Calculated properties

With PBEsol, we obtain for a neutral Sr vacancy in rock-salt SrO (space group Fm-3m) (32-atom cell) a net spin moment of the cell of 2 μB and a largest spin moment on one atom of 0.234 μB.